Calculated properties

crystal  symmetry  system  method  remark  surface energy per unit area [J m-2]
Co4 Rh1 Ti5  #123  (110) surface, 8.3 Å film  SevenNet-l3i5 (machine-learned potential)  -  1.39
Co1 Ni2 Pt3  #65  (010) surface, 17.0 Å film  DFT-r2SCAN  doubtful: it includes the strain energy of another functional's geometry  2.21
CrRh3  P-6m2  (11-20) surface, 8.0 Å film  HSE03  doubtful: it includes the strain energy of another functional's geometry  2.63
Al5 As6 In1  #5  (100) surface, 6.1 Å film  r2SCAN+D4  -  0.98
Al3 Mn4 Ta1  #123  (110) surface, 4.2 Å film  DFT-HSE06  doubtful: it includes the strain energy of another functional's geometry  1.51
C3 Hf1 Nb1 W1  #156  (11-20) surface, 7.9 Å film  r2SCAN+D3(BJ)  -  3.55
Be1 Sb2 Si1  #122  (110) surface, 6.1 Å film  DFT-r2SCAN  -  0.85
Ag2HgGeSe4  I-42m  (100) surface, 11.8 Å film  SevenNet-0 (machine-learned potential)  -  0.26
F1 La1 O3 Se1  #11  (001) surface, 20.1 Å film  SevenNet-l3i5+D3(BJ) (machine-learned potential)  -  0.61
orthorhombic molybdenum monoboride  -  (100) surface, 9.4 Å film  AM05  doubtful: it includes the strain energy of another functional's geometry  4.23
La2NiAgZn  P21/m  (001) surface, 6.9 Å film  DFT-r2SCAN  -  0.77
In2Al  C2/c  (001) surface, 8.9 Å film  r2SCAN+D3(BJ)-ATM+SOC  -  0.60
As2 Ba1 Ca1 Cd1  #36  (100) surface, 6.6 Å film  DFT (LDA)  doubtful: it includes the strain energy of another functional's geometry  0.99
Cr1 Ru1 Ta6  #139  (100) surface, 4.5 Å film  DFT-PBEsol  -  2.85
Cu4 Ni4 Pt1  #139  (100) surface, 7.6 Å film  DFT-r2SCAN  doubtful: the reference from which the result counts may be unsound  2.09
Al1 Hf2 N1  #166  (11-20) surface, 4.7 Å film  SevenNet-0 (machine-learned potential)  -  1.84
In1 Ir1 Y2  #123  (110) surface, 4.9 Å film  DFT-PBEsol  -  1.05
disodium peroxide  #71  (100) surface, 12.5 Å film  DFT-r2SCAN  -  0.73
Ge4 Mo1 Ru1  #11  (100) surface, 18.9 Å film  DFT-PBEsol  -  1.36
Y2Ga2Se  R-3m  (11-20) surface, 6.1 Å film  DFT (LDA)  doubtful: it includes the strain energy of another functional's geometry  1.42
Br5 Cs1 Rb4  #71  (100) surface, 9.8 Å film  DFT (LDA)  doubtful: it includes the strain energy of another functional's geometry  0.25
Ag1 Cu1 In2 S4  #121  (100) surface, 5.6 Å film  DFT-PBEsol  -  0.58
Br2 Cl1 Rb1  #8  (010) surface, 5.1 Å film  DFT-r2SCAN  doubtful: it includes the strain energy of another functional's geometry  0.09
Al2 C2 Cr1 Nb3  #156  (11-20) surface, 7.6 Å film  PET-OMat-S (machine-learned potential)  -  2.41
Al1 Cr4  #87  (110) surface, 4.5 Å film  PBEsol+SOC  doubtful  3.78
Ga2 O1 Sc4  #139  (100) surface, 10.4 Å film  r2SCAN+D3(BJ)-ATM  -  1.64
B4 Re1 U1  #65  (010) surface, 9.3 Å film  DFT-PBEsol  -  3.04
Al1 Ga1 S1 Se2  #9  (010) surface, 5.7 Å film  DFT-HSE06  -  0.32
Mn1 Ni2 Zn1  #139  (100) surface, 3.7 Å film  DFT-r2SCAN  doubtful: it includes the strain energy of another functional's geometry  1.91
yttrium selenide fluoride  #129  (100) surface, 11.5 Å film  DFT (LDA)  doubtful: it includes the strain energy of another functional's geometry  1.25
Ag2 Cu1 In4  #12  (001) surface, 16.2 Å film  PET-MAD-S 1.6 (machine-learned potential)  -  0.72
In1 Mg2 Na1 Se4  #121  (100) surface, 12.5 Å film  PBEsol+D3  doubtful: it includes the strain energy of another functional's geometry  0.79